DFT results

CaY2As2(100) surface in No. 127, d_slab = 11.6 Å by v2-sregTM => work function Φ 3.66 eV
silver arsenate in No. 218, Zn at the Ag position, 1 in every 12 substituted by r²SCAN => substitution energy -1.72 eV
Mg2VO4 in Fd-3m, Zr substituting for V, 1 in 4 by HSE06 => net magnetic moment of the simulation cell (spin only) 3 μ_B, highest spin moment of any atom 0.958 μ_B
Ca3Ni2Ga3 in No. 11, Sc at the Ca position (9-fold site), 1 in every 12 substituted by r²SCAN+SOC => DOS near EF (about ±0.4 eV) 0.616 states/eV per atom
LuSc3Ni2Ga2 in No. 107 by r²SCAN => D_calc 6.624 g/cc, average distance from each atom to its closest neighbor 2.777 Å, cell parameter a 4.604 Å, lattice constant c 13.40 Å, average bond length from Sc to its 14 closest atoms 3.026 Å, average bond length from Lu to its 14 closest atoms 3.073 Å
Ti2VSn2S10 in C2/m, sheet, 1 layer by LDA => DOS near EF (about ±0.2 eV) 0.351 states/eV per atom, spin polarisation in the vicinity of the Fermi level 81.97 %, highest spin moment of any atom 0.951 μ_B
SrAuSi in P-6m2, Sn substituting for Si, 1 in 8 by r²SCAN+SOC => DOS near EF (about ±0.4 eV) 0.476 states/eV per atom
Zr5Sn3C in P63/mcm, Pb substituting for Sn, 1 in 12 by LDA (remark: doubtful: it includes the strain energy of another functional's geometry) => substitution energy 0.75 eV
Sc4PtCu2Ga in No. 166 by GGA-PBEsol => lowest optical phonon frequency at Γ (imaginary shown as negative) 63.05 cm^-1
Sr2Zn3(110) surface in No. 64, d_slab = 9.9 Å by r²SCAN => work function Φ 2.65 eV
Rh4Ni(101) surface in No. 139, d_slab = 7.9 Å by HSE06 => theoretical band gap 0.00 eV
EuMg2H6 in No. 123, neutral antisite Eu on the Mg sublattice, supercell size: 36 atoms by GGA-PBEsol => net magnetic moment of the simulation cell (spin only) 35 μ_B, highest spin moment of any atom 6.628 μ_B
AuCu5Sn6(11-20) surface in No. 162, d_slab = 7.2 Å by BLYP => DOS near EF (about ±0.2 eV) 0.516 states/eV per atom
Ti2Ni in Fd-3m, Mo substituting for Ti (6-fold site), 1 in 16 by SevenNet-l3i5 (machine-learned potential) => substitution energy 0.36 eV
InTeS(001) surface in No. 63, d_slab = 14.2 Å by LDA => DOS near EF (about ±0.2 eV) 0.290 states/eV per atom
Mg2PdGa8 in No. 65, Cd at the Ga position (site 1 of 3), 1 in every 24 substituted by r²SCAN => DOS near EF (about ±0.4 eV) 0.329 states/eV per atom